DFT results

compound	space group	system	functional	remark	result
cubic boron arsenide	-	Sb incorporated on the B sublattice, μ_tot(q = +1) = 1 μB, μ_tot(q = 0) = 0 μB	r2SCAN	such values missed their lab check	relaxation energy (charge +1, from the geometry of charge 0) 0.17 eV; Huang Rhys factor (charge +1, from the geometry of charge 0) 15; effective phonon energy (charge +1, along the +1/0 configuration coordinate) 11 meV; relaxation energy (charge 0, from the geometry of charge +1) 0.05 eV; Huang Rhys factor (charge 0, from the geometry of charge +1) 6.4; effective phonon energy (charge 0, along the +1/0 configuration coordinate) 8 meV
A-type lanthanum oxide	-	Sr incorporated on the La sublattice, μ_tot(q = 0) = 1 μB, μ_tot(q = -1) = 0 μB	HISS	the same atoms are lower as another defect; such values missed their lab check	relaxation energy (charge 0, from the geometry of charge -1) 1.10 eV; Huang Rhys factor (charge 0, from the geometry of charge -1) 40; effective phonon energy (charge 0, along the 0/-1 configuration coordinate) 22 meV; relaxation energy (charge -1, from the geometry of charge 0) 1.16 eV; Huang Rhys factor (charge -1, from the geometry of charge 0) 41; effective phonon energy (charge -1, along the 0/-1 configuration coordinate) 23 meV
diamond cubic Si	Fd-3m	Bi on Si's site next to Pt on Si's site, net spin 0 μB at charge +1 and 1 μB at charge 0	r2SCAN	the spin is unsure; such values missed their lab check	relaxation energy (charge +1, from the geometry of charge 0) 0.14 eV; Huang Rhys factor (charge +1, from the geometry of charge 0) 12; effective phonon energy (charge +1, along the +1/0 configuration coordinate) 12 meV; effective phonon energy (charge 0, along the +1/0 configuration coordinate) 11 meV
wurtzite aluminum nitride	P6₃mc, hexagonal	Mg incorporated on the Al sublattice paired with an Al monovacancy, μ_tot(q = -1) = 3 μB, μ_tot(q = -2) = 2 μB	HISS	the spin is unsure; the pair isn't bound at some charges; such values missed their lab check	relaxation energy (charge -1, from the geometry of charge -2) 0.80 eV; Huang Rhys factor (charge -1, from the geometry of charge -2) 12; effective phonon energy (charge -1, along the -1/-2 configuration coordinate) 60 meV; relaxation energy (charge -2, from the geometry of charge -1) 0.85 eV; Huang Rhys factor (charge -2, from the geometry of charge -1) 12; effective phonon energy (charge -2, along the -1/-2 configuration coordinate) 63 meV
wurtzite gallium nitride	-	O incorporated on the N sublattice paired with S incorporated on the N sublattice, μ_tot(q = +1) = 1 μB, μ_tot(q = 0) = 0 μB	HSE06	one charge is never the lowest (negative U); the pair isn't bound at some charges; from an extrapolated curve; such values missed their lab check	relaxation energy (charge 0, from the geometry of charge +1) 0.95 eV
α-alumina	R3̄c, rhombohedral	O monovacancy paired with an O monovacancy, μ_tot(q = +2) = 0 μB, μ_tot(q = +1) = 1 μB	DD-r²SCAN	such values missed their lab check	relaxation energy (charge +2, from the geometry of charge +1) 1.19 eV; Huang Rhys factor (charge +2, from the geometry of charge +1) 18; effective phonon energy (charge +2, along the +2/+1 configuration coordinate) 56 meV; relaxation energy (charge +1, from the geometry of charge +2) 1.17 eV; Huang Rhys factor (charge +1, from the geometry of charge +2) 18; effective phonon energy (charge +1, along the +2/+1 configuration coordinate) 56 meV
bixbyite indium oxide	Ia3̄, cubic	Te incorporated on the O sublattice, μ_tot(q = +2) = 0 μB, μ_tot(q = +1) = 1 μB	r2SCAN	one charge is never the lowest (negative U); such values missed their lab check	relaxation energy (charge +2, from the geometry of charge +1) 1.07 eV; Huang Rhys factor (charge +2, from the geometry of charge +1) 38; effective phonon energy (charge +2, along the +2/+1 configuration coordinate) 25 meV; effective phonon energy (charge +1, along the +2/+1 configuration coordinate) 19 meV
β-silicon nitride	-	Mg incorporated on the Si sublattice paired with a Si-on-N antisite defect, at the N site with 3 Si neighbors (average distance 1.74 Å), spin moment 0 μB in the +3 charge state and 1 μB in the +2 charge state	DD-r²SCAN	it has rearranged away from the named sites; such values missed their lab check	relaxation energy (charge +3, from the geometry of charge +2) 1.04 eV; relaxation energy (charge +2, from the geometry of charge +3) 1.16 eV
cubic diamond (carbon)	-	substitutional Mg, μ_tot(q = -1) = 1 μB, μ_tot(q = -2) = 0 μB	DD-r²SCAN	such values missed their lab check	relaxation energy (charge -1, from the geometry of charge -2) 0.15 eV; Huang Rhys factor (charge -1, from the geometry of charge -2) 1.6; effective phonon energy (charge -1, along the -1/-2 configuration coordinate) 95 meV; relaxation energy (charge -2, from the geometry of charge -1) 0.16 eV; Huang Rhys factor (charge -2, from the geometry of charge -1) 1.6; effective phonon energy (charge -2, along the -1/-2 configuration coordinate) 102 meV
HZO (HfZrO₄)	Pc, monoclinic	Sr incorporated on the Hf sublattice, μ_tot(q = 0) = 0 μB, μ_tot(q = -1) = 1 μB	DD-r²SCAN	a lower electronic state was found; one charge is never the lowest (negative U); such values missed their lab check	relaxation energy (charge 0, from the geometry of charge -1) 2.30 eV; Huang Rhys factor (charge 0, from the geometry of charge -1) 61; effective phonon energy (charge 0, along the 0/-1 configuration coordinate) 35 meV; effective phonon energy (charge -1, along the 0/-1 configuration coordinate) 25 meV
zircon (ZrSiO₄)	-	interstitial H, net magnetization 1 μB (q = 0), 0 μB (q = -1), metastable geometry for q = 0	HSE06	one charge is never the lowest (negative U); such values missed their lab check	relaxation energy (charge 0, from the geometry of charge -1) 1.94 eV; relaxation energy (charge -1, from the geometry of charge 0) 2.38 eV
cubic yttrium oxide	Ia3̄, cubic	Bi incorporated on the Y sublattice, yttrium site having 6 oxygen neighbours, mean distance 2.28 Å, excess of spin-up over spin-down worth 1 μB at charge -1 and 0 μB at charge -2, charge -2 relaxed to a metastable form	HISS	one charge is never the lowest (negative U); such values missed their lab check	relaxation energy (charge -1, from the geometry of charge -2) 1.33 eV; Huang Rhys factor (charge -1, from the geometry of charge -2) 79; effective phonon energy (charge -1, along the -1/-2 configuration coordinate) 14 meV; relaxation energy (charge -2, from the geometry of charge -1) 1.39 eV; Huang Rhys factor (charge -2, from the geometry of charge -1) 74; effective phonon energy (charge -2, along the -1/-2 configuration coordinate) 16 meV